DFT results

MnFe2Ga3 (space group P4/mmm) was studied in r2SCAN meta-GGA, where its atomic volume equals 13 A^3/atom.